## α-GaN, Os atom occupying a Ga lattice site, charge +2, spin 1/2, about Cs symmetry, nucleus: Os with 4 N at 1.88 to 1.96 Å, part of the defect and with the most spin
HSE results
Voronoi spin population of the atom: 0.628 electrons
spin-up minus spin-down s occupation in the atom's PAW sphere: 0.040 electrons
atomic p spin population ρ_p (PAW sphere): 0.002 electrons
atomic d spin population ρ_d (PAW sphere): 0.628 electrons
atomic f spin population ρ_f (PAW sphere): -0.005 electrons

## rutile SnO2 in P42/mnm, Zn on Sn's site next to a vacancy of O, charge +1, spin 1/2, about Cs symmetry, nucleus: Sn with 5 O at 1.95 to 2.04 Å, 3.93 Å from the atom with the most spin
r2SCAN on HSE06 geometries results
Voronoi spin population of the atom: 0.000 electrons

## C in Fd-3m, Si on C's site next to a vacancy of C, charge -1, spin 1/2, about C2h symmetry, nucleus: Si with 6 C at 1.95 to 1.98 Å, part of the defect, 1.98 Å from the atom with the most spin
PBEsol on HSE06 geometries results
Voronoi spin population of the atom: 0.036 electrons

## beta-Ga2O3, Ca atom occupying a Ga lattice site, charge +1, spin 1, on the Ga site with 6 O at a mean 2.00 Å, about C1 symmetry, nucleus: Ga with 4 O at 1.81 to 1.88 Å, 3.59 Å from the atom with the most spin
r2SCAN on HSE06 geometries results
Voronoi spin population of the atom: -0.005 electrons

## ordered Hf0.5Zr0.5O2 in Pc, monoclinic, Ag atom occupying a Hf lattice site, polar orthorhombic phase, Hf and Zr in alternate (001) planes, charge 0, spin 1/2, about C1 symmetry, nucleus: Ag with 5 O at 1.99 to 2.53 Å, part of the defect, 2.53 Å from the atom with the most spin
DD-PBE0 on HSE06 geometries results
Voronoi spin population of the atom: 0.045 electrons

## baddeleyite-type HfO2, pair made of a Sc atom occupying a Hf lattice site and a W atom occupying a Hf lattice site, charge 0, spin 1/2, about C1 symmetry, nucleus: Hf with 7 O at 2.04 to 2.29 Å, 3.39 Å from the atom with the most spin
r2SCAN on HSE06 geometries results
Voronoi spin population of the atom: 0.010 electrons

## 4H-SiC in P63mc, hexagonal, pair made of an O atom occupying a C lattice site and a S atom occupying a C lattice site, 4H polytype, charge +1, spin 1/2, on the hexagonal site of C and the hexagonal site of C, about C1 symmetry, nucleus: Si with 3 C at 1.83 to 1.85 Å and 1 S at 2.18 Å, 3.05 Å from the atom with the most spin
r2SCAN on HSE06 geometries results
remark: probably depends on the cell's size; sensitive to the k-mesh
Voronoi spin population of the atom: 0.062 electrons

## Si-I, pair made of a substitutional Au dopant and vanadium in an interstitial position, charge +2, spin 1, about C2v symmetry, nucleus: Si with 4 Si at 2.35 to 2.41 Å and 1 V at 2.75 Å, 2.75 Å from the atom with the most spin
HSE results
Voronoi spin population of the atom: 0.061 electrons
atomic p spin population ρ_p (PAW sphere): 0.020 electrons

## α-Al2O3, pair made of a Hf atom occupying an Al lattice site and an Al vacancy, charge -3, spin 1/2, about C1 symmetry, nucleus: Al with 6 O at 1.81 to 2.03 Å, 3.57 Å from the atom with the most spin
DD-PBE0 on HSE06 geometries results
Voronoi spin population of the atom: 0.004 electrons

## diamond-cubic Ge in Fd-3m, cubic, pair made of a substitutional Bi dopant and a substitutional S dopant, at the measured lattice, charge 0, spin 1/2, about Cs symmetry, nucleus: Ge with 3 Ge at 2.44 to 2.47 Å and 1 S at 2.67 Å, with the most spin
PBEsol on HSE06 geometries results
remark: this charge is never the stable one; sensitive to the k-mesh
Voronoi spin population of the atom: 0.264 electrons

## A-La2O3, pair made of a Hf atom occupying a La lattice site and a Hf atom occupying a La lattice site, charge +1, spin 1/2, about C1 symmetry, nucleus: La with 7 O at 2.38 to 3.04 Å, 3.48 Å from the atom with the most spin, mean of 2 alike
PBEsol on HSE06 geometries results
remark: this charge is never the stable one
Voronoi spin population of the atom: 0.104 electrons

## monoclinic ZrO2, pair made of a Si atom occupying a Zr lattice site and an O vacancy, charge +1, spin 1/2, on the O site with 3 Zr at a mean 2.09 Å, about C1 symmetry, nucleus: Zr with 6 O at 2.03 to 2.29 Å, with the most spin
HSE results
remark: this charge is never the stable one
Voronoi spin population of the atom: 0.328 electrons
spin-up minus spin-down s occupation in the atom's PAW sphere: 0.035 electrons
atomic p spin population ρ_p (PAW sphere): 0.008 electrons
atomic d spin population ρ_d (PAW sphere): 0.131 electrons
atomic f spin population ρ_f (PAW sphere): 0.001 electrons

## cubic GaAs, pair made of an As-on-Ga antisite and a Ga-on-As antisite, charge -1, spin 1/2, about C3v symmetry, nucleus: Ga with 4 As at 2.45 to 2.46 Å, 9.32 Å from the atom with the most spin
DD-PBE0 on HSE06 geometries results
remark: this charge is never the stable one
Voronoi spin population of the atom: 0.002 electrons

## zinc-blende Si0.5Ge0.5 in F-43m, cubic, Se atom occupying a Si lattice site, an ordered alloy, charge +1, spin 1/2, about Td symmetry, nucleus: Se with 4 Ge at 2.59 to 2.60 Å, part of the defect, 2.59 Å from the atom with the most spin
DD-PBE0 on HSE06 geometries results
Voronoi spin population of the atom: 0.041 electrons

## beta-Si3N4 in P63/m, C on Si's site next to Ge on Si's site, charge +1, spin 1/2, about C1 symmetry, nucleus: Si with 4 N at 1.72 to 1.74 Å, 3.34 Å from the atom with the most spin
HSE results
Voronoi spin population of the atom: 0.001 electrons
atomic d spin population ρ_d (PAW sphere): 0.001 electrons

## α-quartz SiO2 in P3221, Hf on Si's site next to Zr on Si's site, charge +1, spin 1/2, about C1 symmetry, nucleus: Si with 4 O at 1.61 Å, 4.21 Å from the atom with the most spin
DD-PBE0 on HSE06 geometries results
Voronoi spin population of the atom: 0.000 electrons

## wurtzite AlN in P63mc, hexagonal, pair made of an Y atom occupying an Al lattice site and a Zn atom occupying an Al lattice site, charge +1, spin 1, about C1 symmetry, nucleus: Y with 5 N at 2.14 to 2.86 Å, part of the defect, 2.18 Å from the atom with the most spin
r2SCAN on HSE06 geometries results
Voronoi spin population of the atom: 0.040 electrons

## alpha-quartz GeO2, Hf atom occupying a Ge lattice site, charge +1, spin 1/2, about C1 symmetry, nucleus: Ge with 4 O at 1.72 to 1.74 Å, 4.33 Å from the atom with the most spin
r2SCAN on HSE06 geometries results
Voronoi spin population of the atom: -0.001 electrons

## HfSiO4 in I41/amd, tetragonal, pair made of an Y atom occupying a Hf lattice site and H in an interstitial position, charge +1, spin 1/2, about C1 symmetry, nucleus: Si with 4 O at 1.60 to 1.68 Å, 1.68 Å from the atom with the most spin
PBEsol on HSE06 geometries results
Voronoi spin population of the atom: -0.005 electrons

## BN in F-43m, C on N's site next to Si on B's site, charge +1, spin 1/2, about C3v symmetry, nucleus: Si with 3 N at 1.69 Å and 1 C at 1.74 Å, part of the defect, 1.74 Å from the atom with the most spin
r2SCAN on HSE06 geometries results
remark: probably depends on the cell's size
Voronoi spin population of the atom: 0.043 electrons

## cubic Y2O3, Cu atom occupying an Y lattice site, charge -1, spin 1/2, on the Y site with 6 O at a mean 2.28 Å, about C1 symmetry, nucleus: Y with 6 O at 2.24 to 2.37 Å, 3.33 Å from the atom with the most spin
DD-PBE0 on HSE06 geometries results
Voronoi spin population of the atom: -0.001 electrons

## bixbyite In2O3 in Ia-3, cubic, Au atom occupying an In lattice site, charge +1, spin 1/2, on the In site with 6 O at a mean 2.18 Å, about Ci symmetry, nucleus: In with 6 O at 2.13 to 2.23 Å, 3.87 Å from the atom with the most spin, mean of 2 alike
PBEsol on HSE06 geometries results
remark: this charge is never the stable one
Voronoi spin population of the atom: 0.004 electrons

## zinc-blende GaP in F-43m, N on P's site next to a vacancy of Ga, charge -1, spin 1, about C3v symmetry, nucleus: Ga with 4 P at 2.36 to 2.39 Å, 2.36 Å from the atom with the most spin, mean of 6 alike
DD-PBE0 on HSE06 geometries results
Voronoi spin population of the atom: 0.020 electrons

## ZrSiO4 in I41/amd, N on O's site next to N on O's site, charge -1, spin 1/2, about C1 symmetry, nucleus: O with 1 Si at 1.62 Å and 2 Zr at 2.21 to 2.24 Å, 2.87 Å from the atom with the most spin
r2SCAN on HSE06 geometries results
remark: this charge is never the stable one
Voronoi spin population of the atom: 0.016 electrons

## anatase TiO2 in I41/amd, tetragonal, pair made of an Al atom occupying a Ti lattice site and a F atom occupying an O lattice site, charge +1, spin 1/2, about C1 symmetry, nucleus: F with 1 Al at 1.90 Å and 2 Ti at 2.12 to 2.29 Å, part of the defect, 2.6 Å from the atom with the most spin
PBEsol on HSE06 geometries results
remark: a lower, rearranged state exists
Voronoi spin population of the atom: 0.013 electrons